| Compound | System | Theory | Bond length from Cu to the ligand's phenolic O [Å] | Bond length from Cu to hydroxide [Å] |
|---|---|---|---|---|
| [Cu(C6H5O2)(OH)]⁻ in aqueous solution | linear, singlet, ligand bound by 1 phenolic O, protonated at phenolic O; ligand, in any protonation state: catecholate | B3LYP-D4/C-PCM with no outer waters | 1.864 | 1.848 |